Compound; Symmetry; System; Functional; Remark; Result
(Be, Si)-codoped w-AlN with Be on 8.33% and Si on 8.33% of cation sites; -; fully relaxed, single Al40Be4Si4N48 SQS; HSE06; this method missed its lab check; theoretical electronic band gap (counting any defect levels) 5.28 eV
TaSi2 (tantalum disilicide); P6222; Si_Ta–V_Ta defect complex; PBEsol; not checked against measurements; association energy for Ta vacancy and Si on Ta's site (energy cost of separating the pair) 0.34 eV